At the PET-OMat-S (machine-learned potential) level, Bi10 La6 Nb1 Ti1 in P-31m shows a bulk modulus of 53 GPa.

According to DFT-PBEsol, Bi1 La3 N1 P1 in P2_1/m has a bulk modulus of 37 GPa.

At the DFT-PBEsol level, Be1 Cd4 S4 Se1 in P1 shows a bulk modulus of 65 GPa.

At the SevenNet-0 (machine-learned potential) level, Ca4 Se5 Y1 in I4/m shows a bulk modulus of 53 GPa.

At the DFT-PBEsol level, Fe2 Pt3 V1 in P4/mmm shows a bulk modulus of 241 GPa.

At the PET-OMat-S (machine-learned potential) level, C1 Hf2 N3 Nb2 in P2/m shows a bulk modulus of 256 GPa.

At the DFT-PBEsol level, Rh2CoAl in Fm-3m shows a bulk modulus of 225 GPa.

At the PET-OMat-S (machine-learned potential) level, Al2 Fe8 Si1 in C2/m shows a bulk modulus of 142 GPa.

At the DFT (LDA) level, chalcopyrite zinc germanium diarsenide shows a bulk modulus of 70 GPa.

At the DFT-PBEsol level, Cs2SnCl2I2 in I4/mmm shows a bulk modulus of 16 GPa.

At the PET-OMAD-S+D3(BJ) (machine-learned potential) level, Mg2SnSiN4 in I-42m shows a bulk modulus of 158 GPa.

At the PET-OMat-S (machine-learned potential) level, Sc4Hf3Zr3Co4 in P-1 shows a bulk modulus of 88 GPa.

At the DFT-PBEsol level, barium metatantalate in P-31m shows a bulk modulus of 96 GPa.

According to MACE-MPA-0 (machine-learned potential), CaPb2SnTe2S2 in P2/m has a bulk modulus of 42 GPa.

According to DFT (LDA), Ge2 Ni2 Ti1 Zr1 in P-4m2 has a bulk modulus of 166 GPa.

According to EAM (force field), Al1 Ni2 in Pnma has a bulk modulus of 80 GPa.

At the MACE-MPA-0 (machine-learned potential) level, delafossite copper indium oxide shows a bulk modulus of 109 GPa.

At the DFT-PBEsol level, Ge3 Ni1 Pt2 Ti3 in P3m1 shows a bulk modulus of 163 GPa.

According to MACE-MPA-0 (machine-learned potential), MoRu3Al2 in Cmmm has a bulk modulus of 258 GPa.

At the PET-OMat-S (machine-learned potential) level, Ca2 In1 Pd1 in P4/mmm (remark: doubtful: it relaxed to a cell whose proportions differ from the given one's by over 8%) shows a bulk modulus of 42 GPa.

According to MACE-MPA-0 (machine-learned potential), Pt2 Se3 Ta1 Te3 in Cm has a bulk modulus of 30 GPa.

According to PET-OMat-S+D3(BJ) (machine-learned potential), Ga2 Ge2 S1 Te1 in P2/m has a bulk modulus of 39 GPa.

At the DFT-PBEsol level, CuAgAs2O4 in P1 (remark: doubtful: two programs disagree under PBEsol) shows a bulk modulus of 30 GPa.

At the DFT-PBEsol level, Cr3 Cs2 K1 Te6 in C2/m shows a bulk modulus of 37 GPa.

According to PET-MAD-S 1.6 (machine-learned potential), Ge1 Nb2 Si2 Ta1 Ti3 in Amm2 has a bulk modulus of 163 GPa.

According to PET-OMat-S (machine-learned potential), CoPt3 in P4/mmm has a bulk modulus of 203 GPa.

According to PET-MAD-S 1.6 (machine-learned potential), Ti2WSi2 in P4/mbm has a bulk modulus of 172 GPa.

According to Stillinger-Weber (force field), Cd2Hg2ZnTe5 in I-4m2 has a bulk modulus of 44 GPa.

According to EAM (force field), Mo1 Ta2 Ti6 in P-3 (remark: doubtful) has a bulk modulus of 128 GPa.

At the DFT-PBEsol level, Ag3 In1 Mg2 in P-3m1 shows a bulk modulus of 80 GPa.

At the PET-OMAD-S (machine-learned potential) level, Pb5SSe3Te in Cm shows a bulk modulus of 47 GPa.

At the SevenNet-l3i5 (machine-learned potential) level, As1 In4 Na4 P3 in P1 shows a bulk modulus of 25 GPa.